Simulation summary

| compound | space group | method | remark | result |
|---|---|---|---|---|
| cubic gadolinium copper oxide Gd3CuO6 | #206 | DFT-HSE06 | - | position of the strongest IR peak (HSE06) 258 cm⁻¹; IR intensity of the strongest mode (HSE06) 2354 km/mol per formula unit; HSE06 total integrated infrared absorption intensity per unit volume 62.33 km/mol per Å³; fraction of the total IR intensity in the strongest line (HSE06) 26 %; maximum phonon frequency ω_max at Γ (HSE06, no NAC) 560 cm⁻¹ |
| CdSe | P3221 | HSE06+D3 | with a line 84% as strong at 140 cm⁻¹ | position of the strongest IR peak (HSE06) 158 cm⁻¹ |
| orthorhombic sodium aluminum fluoride Na2AlF5 | #63 | DFT-HSE06 | with a line 82% as strong at 627 cm⁻¹ | position of the strongest IR peak (HSE06) 335 cm⁻¹ |
| hexagonal Ca(OH)I | #186 | HSE06+D3 | with a line 86% as strong at 300 cm⁻¹ | position of the strongest IR peak (HSE06) 690 cm⁻¹ |
| chalcopyrite CuAlSe2 | #122 | DFT-HSE06 | with a line 81% as strong at 338 cm⁻¹ | position of the strongest IR peak (HSE06) 365 cm⁻¹ |
| tetragonal lithium barium iodide Li2BaI4 | #122 | DFT-HSE06 | with a line 84% as strong at 289 cm⁻¹ | position of the strongest IR peak (HSE06) 204 cm⁻¹ |
| monoclinic CuTi2O2(PO4)2 | #14 | DFT-HSE06 | - | position of the strongest IR peak (HSE06) 727 cm⁻¹; IR intensity of the strongest mode (HSE06) 3588 km/mol per formula unit; HSE06 total integrated infrared absorption intensity per unit volume 112.19 km/mol per Å³; fraction of the total IR intensity in the strongest line (HSE06) 19 %; maximum phonon frequency ω_max at Γ (HSE06, no NAC) 1162 cm⁻¹ |
| tetragonal Ag2MgGeO4 | #82 | DFT-HSE06 | with a line 92% as strong at 738 cm⁻¹ | position of the strongest IR peak (HSE06) 467 cm⁻¹ |
| orthorhombic magnesium tin oxide MgSn2O5 | #63 | DFT-HSE06 | with a line 85% as strong at 603 cm⁻¹ | position of the strongest IR peak (HSE06) 416 cm⁻¹ |
| Sr2GaSbO6 | I4/m | DFT-HSE06 | with a line 88% as strong at 247 cm⁻¹ | position of the strongest IR peak (HSE06) 661 cm⁻¹ |